Calculated properties

- antipolar o-HfO2 (Pbca) with Sn substituted at 25% of the cation sites, stress-free, one quasi-random Hf24Sn8O64 cell: r2SCAN+rVV10 average volume per cation 32.81 Å3
- an O vacancy with added 2 F near the interface of amorphous HfO2 on amorphous InGaZn4O7, 0.6 Å into the amorphous InGaZn4O7 from interface 1: DFT (r2SCAN) (remark: one site in one model; a nearby site is lower; a lower state of another sort isn't counted; includes a wider rearrangement of the stack; a lower structure may be missing; not checked against measurements) passivation energy gain relative to 2 free F atoms (positive = bound), for the Fermi level at E_V in a-InGaZn4O7 6.67 eV, E_bind(2 F) referenced to free atoms, positive for binding, at E_F = midgap of a-InGaZn4O7 7.99 eV, total detachment energy of 2 F to free atoms, Fermi level at the conduction band edge of amorphous InGaZn4O7 9.31 eV
- gas-phase reaction AgCl(SMe2) → AgCl + Me2S: CCSD(T)//PBE0-D3(BJ) (remark: not checked against measurements) bond dissociation energy at 298 K (as an enthalpy) 132.2 kJ/mol
- amorphous SiO2, one CO molecule, at one cell's bottleneck, in a ring of 9 Si and 9 O atoms, centred 2.25 Å from the nearest atom of the undisturbed glass, closest contact C to O 2.56 Å: rev-vdW-DF2 on r2SCAN+rVV10 geometries (remark: not checked against measurements; a learned potential made the glass) energy barrier for permeation from the gas phase to the highest saddle point on the most favourable path through the glass 0.92 eV, diffusion barrier (highest point on the lowest-barrier path through the glass, relative to the lowest-energy site) 1.25 eV
- bare W(110) versus amorphous Si3N4 with 4.3 F and 4.3 NH per nm², initial uptake of tetrakis(dimethylamido)hafnium after the inhibitor (dimethylamino)trimethylsilane (100 Pa; a layer with a one-molecule gap in each cell wherever it stays), precursor at 10 Pa: transition-state theory on optB88-vdW//r2SCAN+rVV10 (no better than guessing on published processes) (remark: r2SCAN+rVV10 missed its lab check on sticking probabilities; first steps on ideal surfaces, not a film's selectivity; one patch of a glass that a learned potential made; the limits are for a further step that takes 1 s or no time; the slab has a lower form; this approach missed its lab check on selectivity; uptake on W(110) may be too high) lower limit of log10 of the uptake rate on W(110) over that on fluorinated Si3N4 (250 °C) 0.1, lower limit of log10 of the uptake rate on W(110) over that on fluorinated Si3N4 (350 °C) 1.1, upper limit of log10 of the uptake rate on W(110) over that on fluorinated Si3N4 (250 °C) 1.9, upper limit of log10 of the uptake rate on W(110) over that on fluorinated Si3N4 (350 °C) 3.2
- (CH3)3CN adsorbate layer on the mixed Mo–Si termination of tetragonal MoSi2(110), 1.61 nm² cell: rev-vdW-DF2 (remark: not checked against measurements; a forced packing, past saturation) mean formation energy per adsorbate at 3.7 per nm², referenced to CH4(g), NH3(g) and H2(g) 2.23 eV
- gaseous TaO, name: tantalum monoxide: ωB97M-V without VV10//ωB97X-D3(BJ) (remark: not checked against measurements) electronic contribution to the mean static polarizability 10.7 Å3
- amorphous gallium-zinc oxide (1:5 Ga:Zn), O atom (bonded to 1 Ga and 3 Zn; 3.68 Å from the defect) at interstitial H (charge -1; as a hydroxyl; nearest metals Zn at 2.5 Å, Zn at 2.6 Å, Zn at 2.7 Å, Zn at 3.0 Å and Zn at 3.0 Å): LAK on r2SCAN geometries (remark: such values missed their lab check; a learned potential made the glass; it may ionize in a larger cell; metals trap two of the electrons, and in HSE06 such forms are almost never as stable as charge +1) electric quadrupole coupling constant C_Q of the O-17 nucleus -2.61 MHz
- gaseous Al(NEtMe)3, name: tris(ethylmethylamido)aluminium: B2GP-PLYP-D3(BJ)//ωB97X-D3(BJ) vertical IE 7.79 eV
- reaction Ru(dmpd)2(g) + 3/2 (CH3)3CNH2(g) → Ru(s) + 37/4 C2H4(g) + 3/2 HCN(g), dmpd: 2,4-dimethylpentadienyl: rev-vdW-DF2 (remark: this method missed its lab check, putting depositions too far uphill) ΔE_el for the reaction 8.66 eV, reaction free energy at 200 °C with each gas at 1 bar 1.25 eV, reaction free energy at 300 °C with each gas at 1 bar -0.12 eV, reaction free energy at 400 °C with each gas at 1 bar -1.48 eV
- monoclinic Ga2O3, W_Ga, octahedral Ga site, charge +3, no free-carrier scattering, 1e20 defects/cm³, averaged over directions: HSE06 (partly with r2SCAN force constants) + T-matrix and Boltzmann transport (remark: the same calculation in r2SCAN missed its lab check on dopants that give free carriers; the defect's scattering is probably a little low; the change in the bonds probably reaches beyond the atoms calculated) lattice thermal conductivity at 300 K with defect scattering from force-constant changes only 10.2 W/(m·K)
- gaseous SiHCl2, name: dichlorosilyl radical: ωB97M-V//ωB97X-D3(BJ) energy of the optimised cation relative to the vertically ionised molecule -1.16 eV, anion relaxation energy (E_relaxed − E_neutral geometry) -0.89 eV